DFT results

formula; symmetry; case; functional; remark; result
m-phase ZrO2 (P21/c) with a titanium content of 6.25% of all cations; -; coherent with the (001) plane of the polar phase at +3% biaxial strain, in its own most stable orientation, one SQS supercell (Zr30Ti2O64); LDA; not checked against measurements; "orientationally averaged static dielectric constant, clamped cell 20.7; clamped out-of-plane static permittivity, with the long and twofold axes both in the film plane 23.4; tr(ε_∞)/3 5.39; minimum principal value of the static relative permittivity tensor at fixed strain 17.2; intermediate principal static κ at fixed strain 21.5; greatest principal value of the static relative permittivity tensor at zero strain change 23.5"
interstitial H in amorphous InGaZnO4 of low density (4.75 g/cm³); -; 168-atom sample no. 6; HSE06; "a learned potential made the glass; not checked against measurements; the RPA puts such levels lower in energy"; "charge transition level ε(+1/-1) below the CBM using the lowest-energy site of each charge state (-1 state restricted to the hydride) -0.51 eV; E_C − ε(+1/-1) with each charge state at its lowest-energy site -0.13 eV"
atomic Cl adsorbed on bare Ir(111); -; coverage 0.98 per nm²; vdW-DF2; the same calculation in r2SCAN+rVV10 missed its lab check; "adsorption energy, defined as E(adsorbate/surface) − E(surface) − E(free adsorbate) -2.55 eV; adsorption energy with respect to 1/2 Cl2(g) -1.41 eV"
NiAl; Pm-3m; Zn_Ni defect, chemical-potential range limited by precipitation of the pure elements or by vacancies forming spontaneously, without other compounds as competing phases; PBEsol on r²SCAN geometries; not checked against measurements; "defect formation energy of dissolved Zn, Ni-rich chemical potentials, bulk Zn reference 1.42 eV; defect formation energy of dissolved Zn, Al-rich chemical potentials, bulk Zn reference 0.30 eV"
alpha-Al2O3; -; Li_Al defect, at the chemical-potential limit giving the lowest formation energy, Δμ(Li) = -3.39 eV, Δμ(Al) = -6.62 eV (elemental references); r²SCAN with HSE06 band edges + a polaron self-interaction correction; not checked against measurements; E_f(q = -1, E_F = E_VBM) 5.35 eV
AlCl3 over fluorinated m-ZrO2(001) (7.5 F_br per nm²); -; molecular adsorption, coverage 0.93 nm⁻²; r²SCAN+rVV10; not checked against measurements; adsorption energy with respect to 1/2 Al2Cl6(g) -1.59 eV
non-crystalline HfO2 with 6.7 surface OH groups per square nanometer; -; "reaction [C4H9S]* + MoO2Cl2 → Cl* + [C4H9S]MoO2Cl at a full inhibitor layer of butanethiol (bound by BuSH + OH* → C4H9S* + H2O; 3.3 per nm²), less one molecule per cell,, simulation cell cross-section 1.19 nm²"; r²SCAN+rVV10; "not checked against measurements; from a constrained structure, not a true saddle; one patch of a glass that a learned potential made; the constraint may raise the top"; "transition-state energy referenced to the reactants at infinite separation -0.83 eV; activation barrier from the adsorbed state 0.35 eV"
monoclinic HfO2(010) between Mo(110) electrodes; -; "O atom (bonded to 2 Hf at 2.02 to 2.07 Å and 1 Mo at 2.02 Å; 2.1 Å into the monoclinic HfO2(010) from the electrode's outer plane) in a stack"; r²SCAN ΔSCF; "atoms' shifts narrowly missed their lab check; one small model of the interface; the oxide's binding energies are probably too high"; XPS binding energy of O 1s with respect to the Fermi level, calibrated to a single experimental line 530.21 eV
bond cleavage in TaCl3* yielding TaCl2* + Cl* on ε-TaN(10-11) terminated by N atoms; -; -; RPBE//rev-vdW-DF2; "this method puts whole depositions too far uphill; may be bound too weakly, as this method favours another spin"; energy of reaction with all species adsorbed separately -0.56 eV
Si(100)-2×1 surface saturated with H–Si–Si–OH dimers, all oriented the same way within a row; -; "surface Si atom (bonded to O and 2 Si, and to F of the adsorbate; 1.3 Å below the adsorbate-free surface's top heavy atom) beside reacted NF3 (split into N (on Si) and 3 × F (on Si)), 0.85 nm⁻² coverage"; r²SCAN ΔSCF on r²SCAN+rVV10 geometries; other products may be lower; "Si 2p3/2 binding energy (referenced to the vacuum level of the adsorbate-free surface, calibrated to one measured line) 106.12 eV; E_B(Si 2p3/2) − E_B(substrate Si 2p3/2) 2.55 eV; initial-state contribution to the substrate-referenced silicon 2p3/2 binding-energy shift 1.82 eV; screening component of the substrate-referenced silicon 2p3/2 binding-energy shift 0.73 eV"
α-AlF3(01-12) with one added AlF3 unit; -; ligand transfer F* + SiCl2(CH3)2 → Cl* + SiFCl(CH3)2, which hands Cl to the added Al atom (originally bonded to 5 F), 1.92 nm² cell; RPBE//r²SCAN+rVV10; "r2SCAN+rVV10 missed its lab check on barriers; the barrier may be largely the molecule's release from another site"; "activation energy from the adsorbed state 1.05 eV; energy of the TS referenced to the separated reactants 1.29 eV; barrier for the reverse step, starting from the adsorbed products 1.68 eV; effective activation energy E_a,eff (largest uphill climb from any state to a later one, desorption included) 1.29 eV"
an isolated pair of neutral Kr and Re atoms; -; lowest electronic state found, classical scattering by the repulsive part of the potential, Kr striking Re at rest, by laboratory energy; scalar-relativistic r²SCAN; not checked against measurements; "S_n at 145 eV 313 eV Å²; S_n at 435 eV 601 eV Å²; S_n at 1450 eV 1130 eV Å²; S_n at 4350 eV 1870 eV Å²"
bare β-Si3N4(10-10); -; "Hf atom (in Cl2Hf; bonded to 2 Cl, and to 3 N of the surface) of reacted HfCl4 (split into Cl2Hf (on N and Si) and 2 × Cl (on Si)), coverage 0.76 per nm²"; r²SCAN on r²SCAN+rVV10 geometries; other products may be lower; Hf Bader charge (ground state) 2.32 e
H interstitial near the amorphous HfO2/amorphous InGaZn4O7 interface; -; amorphous InGaZn4O7 layer, 5.8 Å away from interface 1, bonded to 1 oxygen when the charge is +1 and to 1 indium when it is -1, Fermi level at the top of the valence band of amorphous InGaZn4O7, with respect to H2 molecules; r²SCAN; "one site in one model; not checked against measurements"; "formation energy of the +1 charge state -1.63 eV; formation energy of the -1 charge state 2.86 eV"
a-In–Ga–Zn–O with cation ratio In:Ga:Zn = 1:3:2; -; "O atom (bonded to 1 Ga and 2 Zn; 3.58 Å from the defect) at an O vacancy holding two H (charge +2; as one H on metal and a hydroxyl; the missing O was bonded to 2 In and 1 Ga; nearest metals Ga at 1.9 Å, In at 2.1 Å, In at 2.2 Å, Ga at 3.2 Å and Ga at 3.2 Å)"; r²SCAN; "not checked against measurements; a learned potential made the glass; without the cell's charged background, about 0.2 eV higher per unit of positive charge; with the core hole its sign may differ"; "initial-state chemical shift of the O 1s binding energy from its mean in the defect-free film 0.27 eV; ΔE_B(O 1s, initial state) with respect to the same site in the defect-free cell 0.69 eV"
gas-phase ligand exchange Ru(CH3)Cp(CO)2 + AlH3 → RuHCp(CO)2 + AlH2(CH3); -; -; r²SCAN-D4//ωB97X-D3(BJ); not checked against measurements; enthalpy change of the reaction at 298 K -73.9 kJ mol⁻¹
reaction 2/3 Ru3(CO)12(g) + 3 SiH4(g) → Ru2Si3(s) + 8 CO(g) + 6 H2(g); -; -; rev-vdW-DF2; this method missed its lab check, putting depositions too far uphill; "reaction energy (electronic) 2.79 eV; Gibbs free energy change at 200 °C for gaseous reactants and products each at 1 bar -4.33 eV; Gibbs free energy change at 300 °C for gaseous reactants and products each at 1 bar -5.68 eV; Gibbs free energy change at 400 °C for gaseous reactants and products each at 1 bar -7.02 eV"
bond cleavage in Mo(NH)(PF3)* yielding MoN(PF3)* and H* on the Mo/N-terminated (001) facet of β-phase Mo2N; -; -; r²SCAN+rVV10//rev-vdW-DF2; "the same calculation in rev-vdW-DF2 missed its lab check; the barrier may be far too high, as the path may not begin at the reactant's lowest pose"; E_TS − E_IS, with the adsorbed reactant as initial state 1.63 eV
gaseous HfFCl3⁺; -; doublet, cation of: trichlorofluorohafnium; ωB97X-D3(BJ); -; "minimum stockholder (Hirshfeld) spin population at an individual Cl atom 0.00; highest chlorine atomic spin population (Hirshfeld) 0.50"
D019 MoIr3; -; -; RPBE + Boltzmann transport; the same calculation in r2SCAN missed its lab check; "electron mean free path in the a direction at 295 K, as the ρλ product over the electron-phonon resistivity 6.14 nm; electron mean free path in the c direction at 295 K, as the ρλ product over the electron-phonon resistivity 5.60 nm; current-weighted electron mean free path along the a axis at 295 K 7.15 nm; λ_e along c (current-weighted, T = 295 K) 6.94 nm"
amorphous In-Zn oxide (In:Zn = 1:3); -; "Zn atom (bonded to 4 O; 2.26 Å from the defect) at interstitial H (charge -1; as a hydroxyl; nearest metals Zn at 2.2 Å, Zn at 2.3 Å, In at 2.5 Å, In at 2.6 Å and In at 2.6 Å)"; HSE06 on r²SCAN geometries; "such values missed their lab check; a learned potential made the glass; it may ionize in a larger cell; metals trap two of the electrons, and in HSE06 such forms are almost never as stable as charge +1; includes a lasting rearrangement of the glass"; ⁶⁷Zn quadrupolar coupling constant C_Q 9.7 MHz
the gas-phase reaction MoH2Cp2 → MoCp2 + H2; -; -; optB88-vdW//ωB97M-V; "the same calculation in ωB97M-V missed its lab check on main-group barriers; a bond opens before this saddle, over an unknown barrier; the products need a change of spin"; enthalpy of activation at 298 K for a single step 155.9 kJ mol⁻¹
gaseous Ir(OH)⁺; -; quartet, cation of: hydroxoiridium; r²SCAN-D4//ωB97X-D3(BJ); the doublet is spin-contaminated, so the true gap may differ much; relative electronic energy of the doublet state (quartet = 0) 0.35 eV
wurtzite AlN containing 8.33 at.% yttrium relative to total cations; -; zero pressure, one Al44Y4N48 SQS, single-domain state; PBEsol; not checked against measurements; "e33 piezoelectric coefficient 1.80 C/m²; e31 piezoelectric coefficient -0.70 C/m²; e15 piezoelectric coefficient -0.36 C/m²; effective thin-film piezoelectric coefficient e31,f -1.39 C/m²"
CH3C(CH3)O* → CH3CCH3* + O* on the Al-terminated Al3Ti(110) surface; -; -; rev-vdW-DF2; -; "C-O bond length in the transition state (breaking bond) 2.04 Å; modulus of the imaginary harmonic frequency of the transition structure on a rigid slab 140 cm-1; total net Bader charge of the adsorbed species in the TS geometry -1.78 e; ZPE correction to the forward barrier -0.08 eV"
CH2CH2OH adsorbed on Rh(111) precovered with 6.0 Cl per nm²; -; 1.01 nm² cell; optB88-vdW//rev-vdW-DF2; the same calculation in rev-vdW-DF2 missed its lab check on clean surfaces; "formation energy E_f with respect to gaseous CH4, H2O and H2 1.38 eV; adsorption energy difference from the bare surface (positive if weaker) 0.03 eV"
ordered Hf0.5Zr0.5O2; Pc; nearest-neighbor Al_Zr–N_O pair, alloy with ordered site occupancies, energetically preferred defect structure taken separately for each charge; DD-r²SCAN; "the supercell may bias an open shell's anisotropy; not checked against measurements"; "∂E^f/∂ε_biax, (001) plane, tensile ε > 0, q = +1, E_F = VBM 4 meV/%; strain sensitivity of the charged-state formation energy at the VBM, q = +1, uniaxial tensile stress along [100], signed per unit tensile strain 5 meV/%"
α-cristobalite SiO2(101) surface with 4.9 Cl atoms per nm²; -; reaction Cl* + BuSH → SBu* + HCl (BuSH = butanethiol), simulation cell cross-section 1.63 nm²; ωB97M-V//r²SCAN+rVV10 with a CCSD(T) cluster correction; r2SCAN+rVV10 missed its lab check on barriers; transition-state energy referenced to the reactants at infinite separation 1.14 eV
Cu(P(CH3)3)(acac) adsorbed on Cu(111); -; acac: acetylacetonate; detailed balance with unit sticking on rev-vdW-DF2; this method missed its lab check on binding energies; "log10 of the desorption rate constant in s⁻¹ at 200 °C -0.5; log10 of the desorption rate constant in s⁻¹ at 300 °C 2.7; log10 of the desorption rate constant in s⁻¹ at 400 °C 5.0"
single strontium adatom on suspended monolayer HfSe2 (1T polytype) without defects; -; -; r²SCAN+rVV10; "not checked against measurements; may not be converged"; out-of-plane migration barrier through the layer from the landing site 5.37 eV
gas-phase silylation reaction CrO2Cl2 + SiH4 → CrO2(SiH3)Cl + HCl; -; -; ωB97M-V//ωB97X-D3(BJ); "not checked against measurements; a species has a lower, rearranged form"; "enthalpy change of the reaction at 298 K 21.2 kJ mol⁻¹; reaction Gibbs energy Δ_rG at 100 °C and 1 bar 13.3 kJ mol⁻¹; reaction Gibbs energy Δ_rG at 200 °C and 1 bar 11.3 kJ mol⁻¹; reaction Gibbs energy Δ_rG at 300 °C and 1 bar 9.2 kJ mol⁻¹; reaction Gibbs energy Δ_rG at 400 °C and 1 bar 7.0 kJ mol⁻¹"
layered hexagonal (held flat) GaN with Sc on 33.3% of the cation sites, with the dopants filling whole columns along c; -; stress-free, Ga32Sc16N48 cell; r²SCAN; not checked against measurements; ΔE relative to wurtzite 223.7 meV per formula unit